Within r2SCAN with HSE06 band edges, the point defect Co_Sb in barium antimonate (BaSb2O6) [P-31m] (at the allowed chemical potentials that minimize its formation energy) (remark: further charges may be stable) is found to have a formation energy with Fermi level at valence band top (charge +2) of 1.33 eV, a formation energy with Fermi level at valence band top (charge +1) of 0.86 eV, a formation energy with Fermi level at valence band top (charge 0) of 2.02 eV, a formation energy with Fermi level at valence band top (charge -1) of 4.42 eV and a formation energy with Fermi level at valence band top (charge -2) of 8.25 eV.
Within r2SCAN+rVV10 and r2SCAN, cesium antimony bromide (Cs3Sb2Br9) [P-3m1] is found to have a hole polaron binding of 104 meV.
Within r2SCAN with HSE06 band edges, V on Ta's site in M-type LuTaO4 [C2/c] (in the growth that favours it most) (remark: further charges may be stable) is found to have a formation energy with Fermi level at valence band top (charge 0) of 0.44 eV.
Within HSE06 + spin-orbit coupling, AgRhGeS4 [Imma] is found to have a undoped Seebeck coefficient (900 K) of -429 μV/K.
MgCoFeO4 [P4_122] was studied in HSE06, where its computed least direct gap equals 3.64 eV.
SrFe2Rh3 [P6/mmm] was studied in r2SCAN + spin-orbit coupling, where its orbital moments (spins along c, Sr) equals -0.003 μB, its orbital moments (spins along c, Fe) equals 0.052 μB, its orbital moments (spins along c, Rh) equals 0.044 μB, its orbital moments (spins along a, Sr) equals -0.001 μB, its orbital moments (spins along a, Fe) equals 0.057 μB and its orbital moments (spins along a, Rh) equals 0.038 μB.
Within r2SCAN+rVV10 with HSE06 band edges, the rhombohedral Ba3V2O8(01-12)/tetragonal Bi2OS2(001) heterojunction is found to have a valence offset (film less substrate) of -2.38 eV and a conduction offset (film less substrate) of 2.30 eV.
Ca8AgZn2 [C2/m] was studied in r2SCAN, where its plasma frequency equals 1.95 eV, its rms Fermi velocity equals 2.40 ×10⁵ m/s, its resistivity times mean free path equals 33.6 ×10⁻¹⁶ Ω m², its lowest plasma frequency equals 1.66 eV, its highest plasma frequency equals 2.13 eV and its resistivity times mean free path along best axis equals 28.6 ×10⁻¹⁶ Ω m².
Within r2SCAN, NdSm4N5 [I4] is found to have a formation energy of -1.7 eV/atom.
the hexagonal Si3N4(10-10)/rhombohedral GeSb2Te4(0001) heterojunction was studied in r2SCAN+rVV10 with HSE06 band edges (remark: this method missed its lab check), where its conduction offset (film less substrate) equals 3.77 eV.
Within GW (G0W0 from HSE06), Cu2HgIn2S5 [Cm] is found to have a computed least direct gap of 0.97 eV.
Within r2SCAN, ScCoGe2 [Pbam] is found to have a Curie Weiss temperature of 40 K.
ScZrCr4 [I-4m2] was studied in r2SCAN (remark: The state that began with all its spins parallel has lost its moments, and lies 178 meV per spin above this order in r2SCAN, which is far less than parallel spins do in the model. So its spins don't follow the model, and none of these values can be relied on), where its Neel temperature equals 620 K and its fastest magnon speed equals 99 km/s.
CrRhBr6 [C2] was studied in r2SCAN+U+rVV10, where its rms displacement along one axis at 0 K (Cr) equals 0.044 Å, its rms displacement along one axis at 0 K (Rh) equals 0.036 Å and its rms displacement along one axis at 0 K (Br) equals 0.046 Å.
Within r2SCAN, the 193Ir Mössbauer spectrum of BiZrIrO6 [P-31c] is found to have a quadrupole splitting (Ir) of 1.50 mm/s, a field gradient Vzz (Ir) of 9.71 ×10²¹ V/m² and a field gradient's asymmetry (Ir) of 0.00.
LaPd2Pt3 [P6/mmm] was studied in r2SCAN, where its field gradient Vzz (Pt) equals -19.1 ×10²¹ V/m² and its field gradient's asymmetry (Pt) equals 0.87.
the tetragonal Pb2ZrTiO6(110) [perovskite (100)]/cubic KF(100) heterojunction was studied in r2SCAN+rVV10 with HSE06 band edges (remark: this method missed its lab check), where its conduction offset (film less substrate) equals -0.55 eV.
Within r2SCAN, ZrIrZn2 [Pmmn] is found to have a quadrupole coupling size (Ir) of 165 MHz and a highest NQR line (Ir) of 84.6 MHz.
Within r2SCAN+U, NaMoO2 [P2/c] is found to have a field gradient Vzz (Na) of -0.54 ×10²¹ V/m², a field gradient's asymmetry (Na) of 0.05, a quadrupole coupling size (Na) of 1.35 MHz, a highest NQR line (Na) of 0.675 MHz, a field gradient Vzz (Mo) of 1.44 ×10²¹ V/m² and a field gradient's asymmetry (Mo) of 0.74.
P-type carriers in 6H-cadmium iodide [P-3m1] was studied in HSE06 + spin-orbit coupling, where its Seebeck coefficient at 600 K (doping 1e+18 per cm³) equals 693 μV/K, its Seebeck coefficient at 600 K (doping 1e+19 per cm³) equals 496 μV/K, its Seebeck coefficient at 600 K (doping 1e+20 per cm³) equals 308 μV/K and its Seebeck coefficient at 600 K (doping 1e+21 per cm³) equals 151 μV/K.
Within r2SCAN with HSE06 band edges, the point defect Si_V in brannerite-type zinc metavanadate [C2/m] (at the allowed chemical potentials that minimize its formation energy) is found to have a formation energy with Fermi level in mid gap of 2.02 eV.
Mg14NiCoO16 [P4/mmm] was studied in r2SCAN, where its mean field temperature equals 232 K, its magnon bandwidth equals 66 meV and its slowest magnon speed equals 5.2 km/s.
Hf5Fe3 [P4/mmm] was studied in r2SCAN + spin-orbit coupling, where its magnetic anisotropy energy equals 1.9 meV per magnetic atom and its magnetic anisotropy field equals 51 T.
Within r2SCAN with HSE06 band edges, the point defect Sc_Hf in Ag2HfF6 [P-62m] (at the allowed chemical potentials that minimize its formation energy) (remark: further charges may be stable) is found to have a formation energy with Fermi level in mid gap of -0.35 eV.
Within r2SCAN+rVV10, amorphous Sb40Te60 (remark: a learned potential made the glass; the Young's modulus and mean bond length missed their lab checks) is found to have a mean coordination of 2.672.
Th7Os3 [P6_3mc] was studied in r2SCAN, where its field gradient Vzz (Os) equals 22.4 ×10²¹ V/m², its field gradient's asymmetry (Os) equals 0.90, its quadrupole coupling size (Os) equals 467 MHz and its highest NQR line (Os) equals 263 MHz.
Within r2SCAN, LaYIr2Ge4 [Immm] is found to have a field gradient Vzz (Ir) of -16.3 ×10²¹ V/m², a field gradient's asymmetry (Ir) of 0.72, a quadrupole coupling size (Ir) of 323 MHz and a highest NQR line (Ir) of 175 MHz.
Within r2SCAN, Ni3RhPt4 [I4/mmm] is found to have a field gradient Vzz (Pt) of -4.29 ×10²¹ V/m² and a field gradient's asymmetry (Pt) of 0.51.
As2Se3 [P-3m1] was studied in r2SCAN + spin-orbit coupling (remark: The undoped crystal's own electrons and holes change the coefficient by 10 μV/K or more up to 10¹⁸ per cm³ at 600 K and up to 10¹⁹ at 900 K, and the second set's often at heavier doping and lower temperature too. Those values, of which some even have their sign reversed, hang on the gap, and on giving electrons and holes the same relaxation time. r2SCAN usually makes a gap too narrow. HSE06 gives these bands a gap of 0.83 eV), where its undoped carriers of each sign (300 K) equals 1.2e+14 per cm³.
TaCo3Ga2 [P-3m1] was studied in r2SCAN + spin-orbit coupling, where its orbital moments (spins along c, Ta) equals 0.009 μB and its orbital moments (spins along a, Ta) equals 0.018 μB.
ZnPtIrO6 [P-31c] was studied in r2SCAN, where its field gradient Vzz (Ir) equals 6.78 ×10²¹ V/m² and its field gradient's asymmetry (Ir) equals 0.04.
Cl on O's site in C17H17O5P [P21] (site 2a at 0.13 0.66 0.6, in equilibrium with the phases into which the crystal would decompose) was studied in r2SCAN+rVV10 with HSE06 band edges (remark: further charges may be stable), where its formation energy with Fermi level in mid gap equals 0.24 eV.